DFT results

* gaseous GeCl3(NEtMe), name: trichloro(ethylmethylamino)germane: r2SCAN-D4//ωB97X-D3(BJ) (remark: not checked against measurements; the ion is at best metastable) adiabatic ionization energy 8.09 eV
* a-Si4O5N2, one H2O molecule, at one cell's bottleneck, in a ring of 6 Si, 1 N and 5 O atoms, centred 1.91 Å from the nearest atom of the undisturbed glass, closest contact H to O 1.88 Å, at the transition state: r2SCAN+rVV10 (remark: a learned potential made the glass; for the intact gas, which may also react with the glass) Bader charge of the molecule 0.00 e, longest bond length in the molecule 0.970 Å, largest displacement of an atom of the glass 0.50 Å, strain energy of the glass 0.78 eV
* InGaZnO4 in a low-density amorphous state at 5.24 g/cm³, O atom (bonded to 2 Ga and 1 Zn; 3.34 Å from the defect) at an O vacancy (charge 0; the missing O was bonded to 1 In and 2 Zn; nearest metals In at 1.7 Å, Zn at 1.7 Å, Zn at 2.9 Å, Ga at 3.1 Å and Ga at 3.3 Å): r2SCAN (remark: not checked against measurements; a learned potential made the glass; with the core hole its sign may differ) initial-state O 1s binding-energy shift (relative to its element's mean in the defect-free film) 0.04 eV, initial-state O 1s binding-energy shift (relative to the same atom without the defect) 0.02 eV
* CNH on N/Ti-terminated TiN(100): r2SCAN+rVV10//rev-vdW-DF2 (remark: the same calculation in rev-vdW-DF2 missed its lab check) formation energy (against CH4(g), NH3(g) and H2(g)) 2.98 eV
* electron-impact ion-pair formation from gas-phase BH2I giving BH2⁺ and I⁻: PBE0-D3(BJ)//ωB97X-D3(BJ) (remark: not checked against measurements) thermochemical threshold energy at 0 K 9.18 eV
* GeH4 on a clean germanium (100) surface, p(2×2) reconstruction with asymmetric (buckled) dimers, coverage 0.78 per nm², intact: r2SCAN+rVV10 (remark: at best metastable, as a reacted form is lower in r2SCAN+rVV10) deformation energy of the surface 0.04 eV, deformation energy of the adsorbate 0.07 eV, interaction energy of the deformed adsorbate and surface -0.51 eV, nonlocal dispersion term of the adsorption energy -0.19 eV, zero-point energy change on adsorption 0.02 eV, highest harmonic wavenumber of the adsorbate 2199 cm-1
* gas-phase dissociative ionization e⁻ + Hf(OMe)4(OH2) → Hf(OMe)4 + H2O⁺ + 2 e⁻: PBE0-D3(BJ)//ωB97X-D3(BJ) (remark: not checked against measurements) thermochemical threshold energy at 0 K 12.78 eV
* W in Im-3m, Ag migration by the vacancy mechanism, path: the lowest for long-range travel, on W's site, paired with a vacancy of W: PBEsol (remark: this method missed its lab check) migration volume (positive if pressure raises the barrier) 0.8 Å³, slope of the migration barrier with tensile biaxial strain in the (110) plane (minimum over orientations) -95 meV/%, slope of the migration barrier with tensile biaxial strain in the (110) plane (maximum over orientations) 58 meV/%, slope of the migration barrier with tensile strain under uniaxial stress along [100] (minimum over orientations) -8 meV/%, slope of the migration barrier with tensile strain under uniaxial stress along [100] (maximum over orientations) -6 meV/%
* a-La2Si2O7, reaction Si-O + H2O → Si-OH + H-O of one molecule with one Si-O bond, at one 1.64 Å bond picked as typical, with the attacked Si bonded to 4 O, and the leaving O to 1 Si and 2 La at angles of 95° and 118° to the bond: transition-state theory on r2SCAN+rVV10 (remark: not checked against measurements; a learned potential made the glass; other bonds change too; may be several orders of magnitude too high; the search is unsure in glasses with a metal; the highest of 3 saddles; rough, as the saddle's unstable mode wasn't resolved; a higher saddle may lie on the way; no tunnelling or back reaction) log10 of the rate per bond in s⁻¹ (in equilibrium with the gas at 1 bar, 25 °C) -15.5
* isolated slab of 4 cation layers cleaved from bulk α-Al2O3 (corundum, R-3c) along the (11-20) plane, indexed on a 4.8 × 4.8 × 13.0 Å cell, bare: r2SCAN+rVV10 (remark: the same calculation in HSE06 missed its lab check; the k-mesh can miss a band edge) ionisation energy (from the bulk band edge, mean of both faces) 8.89 eV
* CsCl-type ReTi: TASK (remark: not checked against measurements) ballistic conductance per area (across the (001) plane) 1.22 ×10¹⁵ S/m², ballistic conductance per area (across the (110) plane) 1.19 ×10¹⁵ S/m², ballistic conductance per area (across the (111) plane) 1.19 ×10¹⁵ S/m², ballistic conductance per area (mean over all planes) 1.20 ×10¹⁵ S/m²
* RuAl in Pm-3m, free-standing 1.04 nm thick (100) film, 7 atomic layers, both faces Al-terminated, with 5.6 H atoms/nm² adsorbed in an ordered layer on the top face, 300 K, current along [010]: r2SCAN (remark: not checked against measurements) ballistic conductance per width (Fermi level shifted by -0.2 eV) 11.6 G₀/nm, ballistic conductance per width (Fermi level shifted by -0.1 eV) 11.7 G₀/nm, ballistic conductance per width (Fermi level shifted by +0.1 eV) 8.78 G₀/nm, ballistic conductance per width (Fermi level shifted by +0.2 eV) 7.81 G₀/nm
* the aqueous cleavage of the Si-O bond of Si(CH3)3-OSiH3 (a cluster model of a low-k organosilicate) by water (helped by acetic acid), 3 further explicit waters, etchant at 1 mol/L, direct path with no adduct: r2SCAN-D4/SMD//B3LYP-D4 (remark: this method missed its lab check) Gibbs energy of the reactant complex relative to the separated reactants (25 °C) 21.8 kJ/mol, Gibbs energy of the transition state relative to the separated reactants (Si-O forms, Si-O breaks and H transfer, 25 °C) 103.1 kJ/mol, Gibbs energy of the product complex relative to the separated reactants (25 °C) 30.1 kJ/mol
* α-cristobalite SiO2(101) with 4.9 single silanols per nm², etch step (*O)3SiF + CF2(g) → (*O)2SiF-CF2-*O (CF2 inserting into the Si-O back bond), 1.63 nm² cell: r2SCAN+rVV10 highest occupied level of the slab (before the step, relative to vacuum) -8.21 eV, lowest unoccupied level of the slab (before the step, relative to vacuum) -1.53 eV, change in the cell's outward dipole (at the transition state, from the surface before the step) 0.01 e Å
* gas-phase ion-pair formation e⁻ + IrCp(CO)(NH3) → IrCp(CO)⁻ + NH3⁺ + e⁻: r2SCAN-D4//ωB97X-D3(BJ) (remark: not checked against measurements) thermochemical threshold energy at 0 K 9.75 eV
* Ti,C-codoped wurtzite AlN with 8.33% of the cation sites occupied by Ti and 8.33% of the anion sites by C, stress-free, one quasi-random Al44Ti4C4N44 cell: HSE06 static permittivity perpendicular to c (at fixed strain) 8.55, static permittivity along c (at fixed strain) 10.83
* adsorbed Ti 2-mer on O-modified Ru(0001) (2×2 adlayer, θ = 1/4, hcp threefold sites), lowest form found, including any reaction with the surface: PBEsol (remark: the same calculation in r2SCAN+rVV10 missed its lab check; it reacts with the surface, and a lower structure may well be missing) binding energy per atom against isolated adatoms (positive if bound) 0.96 eV, energy per atom relative to the bulk metal -2.19 eV, binding energy per atom against free atoms (positive if bound) 8.01 eV
* Si0.5Ge0.5(100)-(2×1) with the dangling bond of every dimer atom saturated by one H, reacted CH2 (turned into CH3 (with H from the slab, on Si)), coverage 0.82 per nm²: r2SCAN on r2SCAN+rVV10 geometries (remark: one random arrangement of the alloy; other products may be lower) shift of the vacuum level by the adsorbate (relative to the adsorbate-free surface) -0.16 eV
* aluminum and niobium co-doped o-Hf0.5Zr0.5O2 (Pbcn), dopant contents 12.5% Al and 12.5% Nb of cation sites, stress-free, one quasi-random Hf12Zr12Al4Nb4O64 cell: PBEsol (remark: not checked against measurements) shortest edge of the pseudocubic cell 4.866 Å, middle edge of the pseudocubic cell 5.114 Å, longest edge of the pseudocubic cell 5.627 Å
* oxidative attack of aqueous HO2⁻ on the Ge–H bond of GeH3-H, 3 further explicit waters, etchant at 1 mol/L, one-step oxidation: LC-ωPBE-D3(BJ)/SMD//B3LYP-D4 (remark: this method missed its lab check) Gibbs energy of the reactant complex relative to the separated reactants (25 °C) 15.8 kJ/mol, Gibbs energy of the transition state relative to the separated reactants (Ge-O forms, H-O forms, Ge-H breaks, O-O breaks and H transfer, 25 °C) 163.2 kJ/mol, Gibbs energy of the product complex relative to the separated reactants (25 °C) -341.8 kJ/mol
* perovskite SrTiO3:Ba (4 Ba_Sr per 8 f.u.), one quasi-random cell, (001) film at -3% biaxial strain, space group P42mc, pseudocubic axes a ≤ b: LDA (remark: the same calculation in r2SCAN+rVV10 missed its lab check; for one orientation of the dopants; the cell is polar, so this may be a frozen ferroelectric's response; r2SCAN+rVV10 missed a lab check of how strain shifts anatase's soft mode; omits the quantum motion that keeps real SrTiO3 non-polar) soft-mode frequency along a 214 cm-1, soft-mode frequency along b 214 cm-1, soft-mode frequency along c 69 cm-1, soft-mode share of the ionic permittivity along a 0.54, soft-mode share of the ionic permittivity along b 0.54, soft-mode share of the ionic permittivity along c 0.12
* gas-phase dissociative ionization e⁻ + SnH(OMe)3 → SnH(OMe)2⁺ + OCH3 + 2 e⁻: ωB97M-V//ωB97X-D3(BJ) (remark: not checked against measurements) thermochemical threshold energy at 0 K 10.57 eV
* amorphous HfO2 on monolayer WSe2, O dangling bond (backed by two Hf) (charge -1; 1.6 Å into the amorphous HfO2 from the interface; nearest its centre are O at 0.0 Å, Hf at 2.0 Å and Hf at 2.0 Å) in a stack: PBEsol on HSE06+D3(BJ) geometries (remark: atoms' shifts narrowly missed their lab check; one small model of the interface) initial-state O 1s binding-energy shift caused by the defect (one atom 0.0 Å from the defect's centre) -1.81 eV, initial-state Hf 4f binding-energy shift caused by the defect (mean over 2 atoms 2.0 Å from the defect's centre) -0.53 eV, initial-state O 1s binding-energy shift caused by the defect (one atom 2.4 Å from the defect's centre) -0.37 eV, initial-state O 1s binding-energy shift caused by the defect (one atom 2.7 Å from the defect's centre) -0.34 eV, initial-state O 1s binding-energy shift caused by the defect (one atom 2.8 Å from the defect's centre) -0.14 eV, initial-state O 1s binding-energy shift caused by the defect (one atom 2.9 Å from the defect's centre) -0.30 eV
* B-substituted wurtzite Al0.75Sc0.25N (8.33% cation-site substitution), (0001) film at -2% biaxial strain, one quasi-random Al32Sc12B4N48 cell, lowest unconstrained path found for polarization reversal in 48 formula units: LDA (remark: not checked against measurements) switching barrier 48.4 meV per formula unit